Calculated properties

We ran r2SCAN+rVV10 on the reaction Si-O + HCl → Si-Cl + H-O of one molecule with one Si-O bond in low-k organosilicate glass (SiCOH) with a 2:3 CH3:Si ratio (Si27C18O45H54 supercell) (at the saddle point for breaking a typical 1.62 Å bond between the Si under attack (4 O neighbors) and the leaving O (2 Si neighbors, bond angle 139°)) (remark: the glass is a bond-switching model) and found that its Bader charge of the attacked Si is 3.22 e, its Bader charge of the leaving O is -1.55 e, its Bader charge of the molecule's Cl is -0.72 e and its Bader charge of the transferred H is 0.65 e.
When the reaction Si-CH3 + NH3 → Si-NH2 + CH4 of one molecule with one Si-CH3 bond in hydrogenated amorphous SiCN with 39 atomic percent hydrogen (simulated as Si36N22C28H54) (at one 1.85 Å bond picked for a low product, with the attacked Si bonded to 2 N and 2 C, and the leaving C to 3 H and 1 Si at angles of 108°, 110° and 114° to the bond, in the product) is calculated with r2SCAN+rVV10 (remark: the glass is a bond-switching model), the Bader charge of the attacked Si is 3.05 e and the Bader charge of the molecule's N is -1.66 e.
When the reaction Si-H + H2 → Si-H + H2 of one molecule with one Si-H bond in amorphous SiC:H dielectric whose H atomic fraction is 42% (represented by Si40C44H60) (at one 1.5 Å bond picked for a low product, with the attacked Si bonded to 1 H and 3 C, and the leaving H to 1 Si, before the molecule comes) is calculated with r2SCAN+rVV10 (remark: the glass is a bond-switching model), the Bader charge of the attacked Si is 2.70 e and the Bader charge of the leaving H is -0.67 e.
When the reaction Si-O + HBr → Si-Br + H-O of one molecule with one Si-O bond in SiO2 glass (at one 1.62 Å bond picked for a low product, with the attacked Si bonded to 4 O, and the leaving O to 2 Si at an angle of 143° to the bond, with the molecule beside it, before it reacts) is calculated with r2SCAN+rVV10 (remark: a learned potential made the glass), the Bader charge of the attacked Si is 3.26 e, the Bader charge of the leaving O is -1.63 e, the Bader charge of the molecule's Br is -0.13 e and the Bader charge of the transferred H is 0.16 e.
We ran r2SCAN+rVV10 on the reaction Si-N + HF → Si-F + H-N of one molecule with one Si-N bond in Si2N2O glass (at the TS geometry, for one 1.75 Å bond chosen as representative, with 4 N around the Si under attack and 3 Si around the leaving N, at 109° and 121° to the bond) (remark: a learned potential made the glass; the attacked bond doesn't fully break) and found that its Bader charge of the attacked Si is 3.10 e, its Bader charge of the leaving N is -2.20 e, its Bader charge of the molecule's F is -0.82 e and its Bader charge of the transferred H is 0.65 e.
We ran r2SCAN+rVV10 on the reaction Si-N + H2 → Si-H + H-N of one molecule with one Si-N bond in amorphous SiOCN network in which 11% of the atoms are hydrogen (simulation cell Si40O40N18C10H14) (at one 1.75 Å bond picked for a low product, with the attacked Si bonded to 2 O and 2 N, and the leaving N to 3 Si at angles of 125° and 126° to the bond, before the molecule comes) (remark: the glass is a bond-switching model) and found that its Bader charge of the attacked Si is 3.18 e and its Bader charge of the leaving N is -2.29 e.